First-principles data

Formula, Space group, System, Method, Remark, Result
Hf3WTi2N6, C2/m, -, PET-OMAD-S (machine-learned potential), -, energy of formation -1.61 eV/atom
Hg3PbTe4, Cm, -, GGA-PBEsol, -, mean distance from the Pb site to its 4 nearest neighbours 3.170 Å
zinc-blende boron antimonide, -, -, GGA-PBEsol, -, static permittivity 11.9
Fe4YLu, F-43m, -, r2SCAN+rVV10, -, density of states within about 0.2 eV of the Fermi level 0.818 states/eV per atom; spin polarisation near the Fermi level -57.16 %; largest spin moment on one atom 2.323 μB
AlCu2Ag, F-43m, -, MACE-MPA-0 (machine-learned potential), -, energy of formation -0.06 eV/atom
WAl6O12, R-3, -, GGA-PBEsol, -, static permittivity 19.9
Ir3LaSi2, P6/mmm, in the unit cell of LaIr3Ge2, GGA-PBEsol, -, density of states within about 0.2 eV of the Fermi level 0.371 states/eV per atom
Sn2CdO3, P4/nmm, in the unit cell of MgSn2O3, rev-vdW-DF2, -, density of states within about 0.4 eV of the Fermi level 0.203 states/eV per atom
PbSiGe2, P3m1, [0001] axis strained uniaxially by -2.25%, r²SCAN, -, volume 25.9 Å³/atom
B1 magnesium selenide, -, -, SevenNet-0+D3(BJ) (machine-learned potential), -, volume 20.1 Å³/atom
VAlS4, -, ultrathin sheet, GGA-PBE, doubtful: it includes the strain energy of another functional's geometry, energy of formation -0.74 eV/atom
B6NP3Sb2, P3m1, -, GGA-PBE, -, energy of formation 0.19 eV/atom
In5GaP6, P3m1, +0.75% uniaxial strain along [0001], HSE06@PBE, -, calculated band gap 1.21 eV
ordered Zr0.5Ti0.5S2, I-4m2, +2% isotropic strain within the (110) plane, GGA-PBEsol, doubtful, density of states within about 0.2 eV of the Fermi level 0.093 states/eV per atom
Ge3SSeTe, P3m1, -, LDA, -, lowest optical phonon at the zone centre (negative if imaginary) 63.37 cm⁻¹
Sn3Au, I4/mmm, -, MACE-MPA-0 (machine-learned potential), -, elastic constant C11 45.00 GPa; elastic constant C12 82.79 GPa; elastic constant C13 59.24 GPa; elastic constant C33 63.67 GPa; elastic constant C44 -0.30 GPa
AuYO2, P63/mmc, "+3% (0001) biaxial strain, out-of-plane dimension fixed", HSE06@PBE, -, calculated smallest direct gap 3.642 eV
Pt8GeSi7, Pm, "+2.4% biaxial strain in the (001) plane, other dimensions held", SevenNet-0 (machine-learned potential), -, "energy relative to the unstrained cell 17.20 meV/atom; mean in-plane stress, positive in tension 6.876 GPa"
Sn3ZnO4, P4mm, -, vdW-DF-cx, -, calculated smallest direct gap 1.636 eV
Pt2GeSi, Pmc21, -, GGA-PBEsol, -, longest distance from Ge to its first shell of neighbours 2.949 Å
SnPF, P-6m2, -, WC, -, energy of formation -0.63 eV/atom
TiSiC2, P63mc, [1-100] axis strained uniaxially by -1.5%, PW91, -, mean electron mass 0.39 m_e
Pb6SSe2Te3, C2, -, GGA-PBE, doubtful, hole mass (harmonic mean over directions) 0.148 m_e
Cd3Mg3SeTe5, P3m1, -, GGA-PBEsol, -, hole mass (harmonic mean over directions) 0.288 m_e; shear modulus (Hill average) 12.43 GPa; Young's modulus (Hill average) 33.81 GPa; elastic constant C11 57.76 GPa; elastic constant C12 33.71 GPa